[r2SCAN] Ba6RhPtAg intermetallic in P-31c, No. 163: electron count per formula unit in the interstitial region = 0.09
[r2SCAN] ZnPd3O6 in Cmmm: energy offset between the first and second valence bands = 0.95 eV
[r2SCAN] La2Cu3Zn2 intermetallic in Cmcm, No. 63: La 5d electron count per atom (filled states) = 2.6, occupied La 5d band center relative to the Fermi level = -2.25 eV, La 4f electron count per atom (filled states) = 0.2, occupied La 4f band center relative to the Fermi level = -1.65 eV, Cu 3d electron count per atom (filled states) = 9.7, occupied Cu 3d band center relative to the Fermi level = -3.29 eV
[r2SCAN] MnFeGa2 intermetallic in P4/mmm, No. 123: volume = 13.4 Å^3/atom
[r2SCAN] yttrium aluminum germanide (Y10Al4Ge11) in C2/m, No. 12: D(EF) = 0.44 per eV per atom
[r2SCAN] yttrium platinum sulfide (Y4PtS3) in Cmmm, No. 65: interband contribution to ε2 at 3 eV = 4.8, interband contribution to ε2 at 5 eV = 5.4
[r2SCAN+rVV10 shifted to the HSE06 gap] C6H3ClF5N in P-1: direct absorption edge (α = 1 μm⁻¹) = 5.53 eV, calculated absorption edge offset above Eg = 0.60 eV, direct absorption edge (α = 10 μm⁻¹) = 5.59 eV, direct optical absorption coefficient α at λ = 589 nm = 0.00 per μm, ideal PCE at 0.5 μm absorber thickness (direct transitions only) = 0.0 %
[r2SCAN] lanthanum yttrium nickel germanide (LaYNi2Ge2) in P-3m1, No. 164: ρλ along the worst axis = 16.3 ×10⁻¹⁶ Ω m²
[r2SCAN+rVV10] CH8N10 in P-1, No. 2: C 2p electron count per atom (filled states) = 1.7, centroid of the occupied C 2p PDOS (E_VBM = 0) = -5.93 eV, H 1s electron count per atom (filled states) = 0.5, centroid of the occupied H 1s PDOS (E_VBM = 0) = -6.89 eV, N 2p electron count per atom (filled states) = 3.5, centroid of the occupied N 2p PDOS (E_VBM = 0) = -4.22 eV
[r2SCAN] titanium copper silicide (Ti4CuSi4) in C2/m, No. 12: R at λ = 450 nm = 43 %, R at λ = 550 nm = 48 %, R at λ = 633 nm = 52 %, R at λ = 650 nm = 52 %
[r2SCAN] YPtSn intermetallic in Pnma, No. 62: Y 4d electron count per atom (filled states) = 2.0, occupied Y 4d band center relative to the Fermi level = -2.59 eV, Pt 5d electron count per atom (filled states) = 9.0, occupied Pt 5d band center relative to the Fermi level = -3.60 eV, Sn 5s electron count per atom (filled states) = 1.3, occupied Sn 5s band center relative to the Fermi level = -8.06 eV
[r2SCAN] Sc2Zn3In3 intermetallic in Pmmm, No. 47: volume = 19.3 Å^3/atom
[r2SCAN] cesium rubidium mercury fluoride (CsRb2HgF6) in P2_1/c, No. 14: average volume of cesium atoms by Bader partitioning = 36.0 Å^3, average volume of rubidium atoms by Bader partitioning = 27.1 Å^3, average volume of mercury atoms by Bader partitioning = 16.2 Å^3, average volume of fluorine atoms by Bader partitioning = 17.8 Å^3
[r2SCAN+SOC] Ta2FePd in P4/mmm: anisotropy constant K = 2.12 MJ/m³, magnetocrystalline anisotropy energy = 0.81 meV per magnetic atom, μ₀H_a = 23 T, κ (magnetic hardness) = 6.90, theoretical maximum energy product = 11 kJ/m³, magnetization due to electron spin = 0.24 T
[r2SCAN shifted to the HSE06 gap] Cs2PdPoO6 in P-3m1: refractive index at 589 nm (E ⊥ c) = 1.95, n (E ∥ c, λ = 589 nm) = 2.43
[r2SCAN] hafnium nickel silicide (HfNi6Si4) in P-6m2, No. 187: average volume of hafnium atoms by Bader partitioning = 13.2 Å^3, average volume of nickel atoms by Bader partitioning = 11.9 Å^3, average volume of silicon atoms by Bader partitioning = 11.7 Å^3